{"formula": "tetragonal Ca1 Pd9 Zr2", "sg": "P4/mmm, no. 123", "case": "neutral Pd vacancy (site 3 of 4), 24-atom supercell, elemental reference states", "xc": "DFT-HSE06", "remark": "doubtful: it includes the strain energy of another functional's geometry", "energy of formation [eV]": 2.35}
{"formula": "hexagonal As3 Sc5", "sg": "P6₃/mcm, no. 193", "case": "neutral As vacancy, 32-atom cell, As-rich growth conditions", "xc": "DFT-HSE06", "remark": "doubtful: it includes the strain energy of another functional's geometry", "energy of formation [eV]": 4.60}
{"formula": "orthorhombic Al7 As5 P2", "sg": "Imm2, no. 44", "case": "neutral As vacancy (site 3 of 3), 28-atom supercell, elemental reference states", "xc": "r2SCAN+D4", "energy of formation [eV]": 4.50}
{"formula": "triclinic As2 Ga1 In5 Sb4", "sg": "P1, no. 1", "case": "neutral Sb vacancy (site 2 of 4), 36-atom supercell, elemental reference states", "xc": "DFT (LDA)", "remark": "doubtful", "energy of formation [eV]": 2.14}
{"formula": "orthorhombic Ge3 Si3 Ti10", "sg": "Amm2, no. 38", "case": "neutral Si vacancy (site 2 of 2), 32-atom supercell, elemental reference states", "xc": "DFT-r2SCAN", "energy of formation [eV]": 4.18}
{"formula": "rhombohedral B2 Cr1 O6 Zn1", "sg": "R3̄, no. 148", "case": "neutral Zn vacancy, 40-atom supercell, elemental reference states", "xc": "DFT-r2SCAN", "energy of formation [eV]": 5.48}
{"formula": "orthorhombic C7 Si5", "sg": "Pmm2, no. 25", "case": "neutral Si antisite on the C site (site 6 of 7), 48-atom cell, Si-rich growth conditions", "xc": "SevenNet-0 (machine-learned potential)", "remark": "doubtful: it relaxed to a cell whose proportions differ from the given one's by over 8%", "energy of formation [eV]": 0.67}
{"formula": "cubic Bi2 Rh3 S2", "sg": "I2₁3, no. 199", "case": "neutral interstitial H atom, 28-atom supercell, elemental reference states", "xc": "BEEF-vdW", "remark": "doubtful: it includes the strain energy of another functional's geometry", "energy of formation [eV]": 0.81}
{"formula": "cubic Cu1 Ir1 Sc2", "sg": "Fm3̄m, no. 225", "case": "neutral Sc antisite on the Ir site, 32-atom supercell, elemental reference states", "xc": "DFT-r2SCAN", "energy of formation [eV]": 3.46}
{"formula": "tetragonal Fe1 Ga1 Mn2", "sg": "P4/mmm, no. 123", "case": "neutral Mn antisite on the Ga site, 32-atom supercell, elemental reference states", "xc": "SevenNet-l3i5 (machine-learned potential)", "energy of formation [eV]": 0.93}
{"formula": "tetragonal In3 Pd12 W1", "sg": "P4/mmm, no. 123", "case": "neutral Pd vacancy (site 5 of 5), 32-atom supercell, elemental reference states", "xc": "DFT-PBEsol", "energy of formation [eV]": 1.28}
{"formula": "rhombohedral C2 Ta1 Zr1", "sg": "R3̄m, no. 166", "case": "neutral Ta vacancy, 32-atom supercell, elemental reference states", "xc": "DFT-r2SCAN", "energy of formation [eV]": 5.85}